{"formula": "cubic Ti3Rh", "sg": "Pm-3n, #223", "xc": "HSE06", "theoretical band gap Eg [eV]": 0.00}